Calculated properties

When one CH4 molecule in densified a-SiO2 (diffusion bottleneck of a single cell, in an Si7O7 ring, centered 1.84 Å from the closest atom of the guest-free glass, closest contact d(H–O) = 1.82 Å) is calculated with rev-vdW-DF2 on r2SCAN+rVV10 geometries (remark: not checked against measurements; the glass is a bond-switching model), the permeation barrier (highest point on the lowest-barrier path through the glass, relative to the free gas) is 2.89 eV and the diffusion barrier (highest point on the lowest-barrier path through the glass, relative to the lowest-energy site) is 2.68 eV.
When one HCl molecule in methyl-terminated OSG (SiCOH) with Me/Si ≈ 0.67 (Si27C18O45H54 cell) (at one supercell's bottleneck, with a closest H–O contact of 1.78 Å and its centre 1.64 Å from the nearest atom of the empty host) is calculated with PBE0-D3(BJ) on r2SCAN+rVV10 geometries (remark: not checked against measurements; the glass is a bond-switching model; what the saddle joins is unconfirmed; one of the path's saddles is unconfirmed, so the barrier may be too low; a lower path may be missing; the top is approximate, as no saddle converged), the permeation barrier (highest point on the lowest-barrier path through the glass, relative to the free gas) is 0.10 eV and the diffusion barrier (highest point on the lowest-barrier path through the glass, relative to the lowest-energy site) is 0.61 eV.
When one CH4 molecule in a-SiCN:H with 21 at.% H (modeled as Si46N32C26H28) (bottleneck in one amorphous cell, ringed by 7 Si, 5 C and 2 N atoms, centred 1.33 Å from the closest atom of the unperturbed matrix, shortest contact d(H–H) = 1.50 Å) is calculated with r2SCAN on r2SCAN+rVV10 geometries (remark: not checked against measurements; the glass is a bond-switching model; bonds of the glass change; for the intact gas, which may also react with the glass), the permeation barrier (highest point on the lowest-barrier path through the glass, relative to the free gas) is 5.24 eV and the diffusion barrier (highest point on the lowest-barrier path through the glass, relative to the lowest-energy site) is 5.31 eV.